Calculated properties

* hexagonal DyZnTl (space group P63/mmc): r2SCAN meta-GGA (remark: metallic, and in good metals electrons carry most of the heat) ratio of bulk modulus to shear modulus 1.51, longitudinal elastic wave velocity (vl) 3.59 km/s, transverse sound velocity 2.13 km/s, average sound speed v_avg 2.36 km/s, Debye characteristic temperature 248 K, minimum lattice thermal conductivity κ_min 0.55 W m⁻¹ K⁻¹
* tetragonal Ca2Pt3InAl4 (space group P-4m2): r2SCAN meta-GGA E_f -0.9 eV/atom
* tetragonal TiTaNiPd (space group P4mm): r2SCAN meta-GGA R(450 nm) 53 %, R(550 nm) 60 %, R(633 nm) 60 %, R(650 nm) 60 %
* monoclinic Li2Ni3RhO8 (space group C2/m): r²SCAN+U electron DOS mass mde 2.2 m_0, effective density of states for electrons at T = 300 K 8.1e+19 per cm³, energy difference from the first conduction band to the next with the same spin 0.37 eV, effective hole mass 2.0 m_0, DOS effective mass m*_DOS (holes) 2.7 m_0, Nv at 300 K 1.1e+20 per cm³
* tetragonal RbTl(HF2)2 (space group I422): r²SCAN shifted to the HSE06 gap threshold energy for direct absorption of 1 per micrometer 6.74 eV, calculated excess of the optical onset over the energy gap 0.65 eV, threshold energy for direct absorption of 10 per micrometer 6.77 eV, α_dir(589 nm) 0.00 per μm, photovoltaic efficiency limit of a 0.5 μm film from direct optical transitions 0.0 %
* orthorhombic Sc3TaO7 (space group Cmcm): HSE06 hybrid DFT calculated E_gap 4.7 eV
* tetragonal Sr2Zn3Ga5 (space group P-4m2): r2SCAN meta-GGA resistivity × MFP, worst axis 28.2 ×10⁻¹⁶ Ω m²
* monoclinic Zr8O3N2 (space group C2/m): r2SCAN meta-GGA EFG tensor eigenvalue Vzz for N -0.91 ×10²¹ V/m², quadrupole asymmetry parameter for nitrogen 0.26, magnitude of the N quadrupole coupling constant 0.450 MHz, position of the highest-frequency peak in the nitrogen NQR spectrum 0.366 MHz